At the HSE06 hybrid DFT level, WMo3Se4S4 (P-6m2) shows a calculated minimum direct band gap of 0.91 eV, a calculated Eg (with SOC) of 0.61 eV and a calculated Eg^dir (with SOC) of 0.61 eV.

According to r2SCAN meta-GGA, Al5Rh6Zr (#65) has an unscreened Drude plasma frequency ħω_p of 3.71 eV, a smallest principal value of unscreened ħω_p of 2.87 eV, a lowest-energy plasmon of 19.48 eV, a solar absorptance of an opaque sample of 49 %, a luminous transmittance of a 10 nm thick film of 30 % and a width of the hyperbolic region of 0.00 eV.